First-principles data

crystal	space group	system	method	remark	result
Cs$_{2}$NH$_{5}$	Cm	-	PBEsol	-	average distance from Cs to its 10 nearest neighbors 3.121 angstrom
V$_{2}$Al$_{3}$	-	(100) film, ~9 Å thick ({310} of the parent cubic lattice), outermost Al replaced by Ga	PBEsol+DMFT	-	highest long-lived on-site d-electron moment in the paramagnetic (PM) phase 0.818 Bohr magnetons; largest instantaneous d-shell magnetic moment 2.181 Bohr magnetons; quasiparticle mass renormalisation 1.500
TaNbC$_{2}$	R3m	-	optB88-vdW	-	DOS within ~0.4 eV of E$_{F}$ 0.142 states/eV per atom
1T-TaS$_{2}$	P-3m1	-	vdW-DF2	-	DOS within ~0.4 eV of E$_{F}$ 0.565 states/eV per atom
Sc$_{2}$TeSe	R-3m	-	PET-OMAD-S (machine-learned potential)	-	polycrystalline shear modulus in the Voigt-Reuss-Hill approximation 42.61 GPa; isotropic Young's modulus in the Voigt–Reuss–Hill (VRH) scheme 107.9 GPa; elastic modulus C$_{11}$ 132.9 GPa; elastic modulus C$_{12}$ 37.83 GPa; elastic modulus C$_{13}$ 57.34 GPa; elastic modulus C$_{33}$ 119.5 GPa
rock-salt InSe	Fm-3m	(001) surface, 11.6 Å film	PBEsol	-	surface energy σ 0.25 J/m²
Sc$_{3}$In$_{2}$Al	P4/mmm	-	HSE06	-	DOS within ~0.4 eV of E$_{F}$ 0.587 states/eV per atom
Au$_{3}$Cu$_{2}$(110) slab	I4/mmm	t$_{film}$ = 8.0 Å	PBEsol	-	DOS within ~0.2 eV of E$_{F}$ 0.310 states/eV per atom
Mn$_{2}$CoS$_{6}$	C2/m	-	r2SCAN+rVV10	-	heat of formation -0.72 eV per atom
GdAl$_{2}$Si$_{2}$	P-3m1	-	SCAN+rVV10	-	DOS within ~0.4 eV of E$_{F}$ 0.293 states/eV per atom; spin polarisation near the Fermi level 8.01 %; highest spin magnetic moment among all atomic sites 6.965 Bohr magnetons
Mg$_{2}$Hg$_{3}$Zn$_{2}$Te$_{7}$	Cm	-	AM05	doubtful: it includes the strain energy of another functional's geometry	heat of formation -0.37 eV per atom
Ti$_{6}$CuTe$_{2}$	-	(10-10) film, ≈12-Å-thick layer, indices in the ordered crystal's lattice basis	PBEsol	-	unit cell dimension a 3.569 angstrom; unit-cell edge length b 7.062 angstrom; mean distance to the closest neighbouring atom 2.611 angstrom; thickness t measured between outermost atomic centres 10.44 angstrom